Simulation summary

formula & case & theory & remark & result \\
\hline
amorphous In-Ga-Zn oxide (In:Ga:Zn = 1:1:2) & Ga atom (bonded to 4 O; 3.13 Å from the defect) at interstitial H (charge -1; as H on metal; nearest metals Zn at 1.7 Å, In at 1.9 Å, Zn at 2.3 Å, Zn at 2.9 Å and Ga at 3.1 Å) & HSE06 on r2SCAN geometries & such values missed their lab check; a learned potential made the glass; usually not the lowest form at this charge; includes a lasting rearrangement of the glass & ⁷¹Ga QCC (C_Q) 16.9 MHz \\
am-Ga2O3 & Ga atom (bonded to 4 O; 3.80 Å from the defect) at an O vacancy (charge +2; the missing O was bonded to 4 Ga; nearest metals Ga at 2.1 Å, Ga at 2.2 Å, Ga at 2.3 Å, Ga at 2.4 Å and Ga at 3.3 Å) & HSE06 on r2SCAN geometries & such values missed their lab check; a learned potential made the glass & ⁷¹Ga QCC (C_Q) 24.5 MHz \\
amorphous In-Ga-Zn oxide (In:Ga:Zn = 1:3:2) & Ga atom (bonded to 4 O; 1.91 Å from the defect) at an O vacancy (charge +2; the missing O was bonded to 3 Ga; nearest metals Ga at 1.9 Å, Ga at 1.9 Å, Ga at 2.4 Å, Zn at 2.7 Å and Zn at 3.1 Å) & DFT-r2SCAN & such values missed their lab check; a learned potential made the glass & ⁷¹Ga QCC (C_Q) -26.3 MHz; EFG asymmetry parameter η 0.43 \\
amorphous indium-gallium oxide (1:5 In:Ga) & Ga atom (bonded to 4 O; 3.93 Å from the defect) at an O vacancy holding two H (charge 0; as two H on metals; the missing O was bonded to 3 Ga; nearest metals Ga at 2.0 Å, Ga at 2.0 Å, Ga at 2.5 Å, Ga at 3.2 Å and Ga at 3.6 Å) & LAK on r2SCAN geometries & such values missed their lab check; a learned potential made the glass & ⁷¹Ga QCC (C_Q) -13.8 MHz \\
amorphous indium-gallium oxide (2:1 In:Ga) & Ga atom (bonded to 5 O; 3.97 Å from the defect) at interstitial H (charge -1; as a hydroxyl; nearest metals Ga at 2.4 Å, In at 2.6 Å, In at 2.6 Å, Ga at 2.8 Å and In at 2.9 Å) & HSE06 on r2SCAN geometries & such values missed their lab check; a learned potential made the glass; metals trap two of the electrons, and in HSE06 such forms are almost never as stable as charge +1 & ⁷¹Ga QCC (C_Q) -5.1 MHz \\
amorphous In-Ga-Zn-O (In:Ga:Zn = 2:1:3) & Ga atom (bonded to 4 O at 1.80 to 1.86 Å), defect-free, quenched sample 1 & r2SCAN with semicore states & such values missed their lab check; a learned potential made the glass & ⁷¹Ga QCC (C_Q) -12.2 MHz \\
am-InGaZnO4 & Ga atom (neighbours O at 1.82, 1.84 and 1.87 Å; H at 1.59 Å; nearest metal In at 2.87 Å; 1.59 Å from the defect) at an O vacancy holding one H (charge -1; as H on metal; the missing O was bonded to 1 In, 2 Ga and 1 Zn; nearest metals Ga at 1.8 Å, Ga at 2.1 Å, In at 2.3 Å, Zn at 2.4 Å and In at 3.7 Å) & DFT-r2SCAN & such values missed their lab check; a learned potential made the glass; metals trap two of the electrons, and in HSE06 such forms are almost never as stable as charge +1 & ⁷¹Ga QCC (C_Q) 16.5 MHz; EFG asymmetry parameter η 0.58 \\
amorphous In-Ga-Zn-O (In:Ga:Zn = 1:4:1) & Ga atom (bonded to 4 O at 1.81 to 1.86 Å), defect-free, quenched sample 1 & DFT-r2SCAN & such values missed their lab check; a learned potential made the glass & ⁷¹Ga QCC (C_Q) 18.4 MHz; EFG asymmetry parameter η 0.27 \\
amorphous In-Ga-Zn-O (In:Ga:Zn = 3:1:2) & Ga atom (bonded to 5 O; to 4 O without the defect; 3.33 Å from the defect) at an O vacancy holding one H (charge +1; as H on metal; the missing O was bonded to 4 In; nearest metals In at 2.0 Å, In at 2.3 Å, In at 2.4 Å, In at 2.4 Å and In at 3.4 Å) & HSE06 on r2SCAN geometries & such values missed their lab check; a learned potential made the glass; the structure isn't a minimum in HSE06; includes a lasting rearrangement of the glass; the sign means little, as η is near 1 & ⁷¹Ga QCC (C_Q) -23.3 MHz \\
amorphous In-Ga-Zn-O (In:Ga:Zn = 2:2:1) & Ga atom (bonded to 5 O; 3.93 Å from the defect) at interstitial H (charge -1; as H on metal; nearest metals Zn at 1.6 Å, In at 1.9 Å, In at 3.0 Å, Zn at 3.3 Å and Zn at 3.3 Å) & HSE06 on r2SCAN geometries & such values missed their lab check; a learned potential made the glass; usually not the lowest form at this charge; includes a lasting rearrangement of the glass & ⁷¹Ga QCC (C_Q) -5.4 MHz \\
amorphous In-Ga-Zn-O (In:Ga:Zn = 1:2:1) & Ga atom (with a share of the trapped electrons; neighbours O at 1.89, 1.91 and 1.95 Å; nearest metal In at 2.64 Å; 1.43 Å from the defect) at an O vacancy (charge 0; the missing O was bonded to 1 In and 2 Ga; nearest metals Ga at 1.4 Å, In at 1.7 Å, Ga at 2.9 Å, Zn at 3.3 Å and Ga at 3.4 Å) & LAK on r2SCAN geometries & such values missed their lab check; a learned potential made the glass & ⁷¹Ga QCC (C_Q) -17.6 MHz; EFG asymmetry parameter η 0.30 \\
amorphous gallium-zinc oxide (5:1 Ga:Zn) & Ga atom (bonded to 4 O; 2.32 Å from the defect) at an O vacancy holding one H (charge +1; as H on metal; the missing O was bonded to 3 Ga; nearest metals Ga at 2.0 Å, Ga at 2.4 Å, Ga at 2.5 Å, Ga at 3.1 Å and Zn at 3.5 Å) & DFT-r2SCAN & such values missed their lab check; a learned potential made the glass & ⁷¹Ga QCC (C_Q) -30.7 MHz; EFG asymmetry parameter η 0.78 \\
amorphous gallium-zinc oxide (1:1 Ga:Zn) & Ga atom (bonded to 6 O; to 5 O without the defect; 3.49 Å from the defect) at an O vacancy (charge 0; the missing O was bonded to 1 Ga and 2 Zn; nearest metals Ga at 1.4 Å, Zn at 1.6 Å, Zn at 2.2 Å, Ga at 3.1 Å and Ga at 3.5 Å) & LAK on r2SCAN geometries & such values missed their lab check; a learned potential made the glass & ⁷¹Ga QCC (C_Q) -17.8 MHz \\
amorphous In-Ga-Zn-O (In:Ga:Zn = 2:1:1) & Ga atom (bonded to 4 O; 3.02 Å from the defect) at an O vacancy holding one H (charge -1; as H on metal; the missing O was bonded to 1 In, 1 Ga and 1 Zn; nearest metals Zn at 1.9 Å, In at 2.2 Å, Ga at 2.4 Å, Ga at 3.0 Å and Ga at 3.4 Å) & HSE06 on r2SCAN geometries & such values missed their lab check; a learned potential made the glass; metals trap two of the electrons, and in HSE06 such forms are almost never as stable as charge +1; includes a lasting rearrangement of the glass & ⁷¹Ga QCC (C_Q) 25.5 MHz \\
amorphous In-Ga-Zn oxide (In:Ga:Zn = 4:2:3) & Ga atom (bonded to 4 O at 1.84 to 1.89 Å), defect-free, quenched sample 1 & LAK on r2SCAN geometries & such values missed their lab check; a learned potential made the glass & ⁷¹Ga QCC (C_Q) -17.8 MHz \\
amorphous Ga-Zn oxide (Ga:Zn = 2:1) & Ga atom (with a share of the trapped electrons; neighbours O at 1.84, 1.89 and 2.01 Å; nearest metal Ga at 2.42 Å; 2.49 Å from the defect) at an O vacancy holding one H (charge -1; as H on metal; the missing O was bonded to 3 Ga; nearest metals Ga at 1.8 Å, Ga at 2.4 Å, Ga at 2.5 Å, Ga at 2.6 Å and Zn at 3.0 Å) & DFT-r2SCAN & such values missed their lab check; a learned potential made the glass; metals trap two of the electrons, and in HSE06 such forms are almost never as stable as charge +1 & ⁷¹Ga QCC (C_Q) -31.3 MHz; EFG asymmetry parameter η 0.65 \\